Computed values

When the (10-10) surface of ordered MgSe0.5Te0.5 in R-3m (slab thickness = 10.4 Å) is calculated with MS2, the valence band maximum below the vacuum level is 4.42 eV. When AlCu3Ti2 in Cmmm is calculated with PET-OMat-S (machine-learned potential), the enthalpy of formation is -0.14 eV/atom. When the (100) surface of F7Lu2Tl in Cmmm (slab thickness = 13.7 Å) is calculated with PBEsol, the valence band maximum below the vacuum level is 7.74 eV. When Mg2Pd3AuZn10 in Cm is calculated with PET-MAD-S 1.6 (machine-learned potential), the enthalpy of formation is -0.32 eV/atom.